DFT results

Q: What does HSE06 give for Au in an interstitial position (Au_{i}) in wurtzite GaN (P63mc) (charge 0, spin 1/2, about C1 symmetry, nucleus: N with 4 Ga at 1.90 to 1.96 Å, 1.9 Å from the atom with the most spin)?
A: The principal ¹⁴N hyperfine value (smallest in size) is 22.9 MHz, the principal ¹⁴N hyperfine value (middle in size) is 23.1 MHz, the principal ¹⁴N hyperfine value (largest in size) is 33.5 MHz and the core-polarization part of the isotropic ¹⁴N hyperfine coupling is -3.02 MHz.

Task: estimate the HSE06 result for Zr on Al's site next to a vacancy of Al in wurtzite AlN (P63mc) (charge 0, spin 1, about Cs symmetry, nucleus: N with 3 Al at 1.87 to 1.89 Å, with the most spin, mean of 2 alike).
Answer: principal ¹⁴N hyperfine value (smallest in size) -4.58 MHz, principal ¹⁴N hyperfine value (middle in size) -4.71 MHz, principal ¹⁴N hyperfine value (largest in size) 52.3 MHz and core-polarization part of the isotropic ¹⁴N hyperfine coupling -18.8 MHz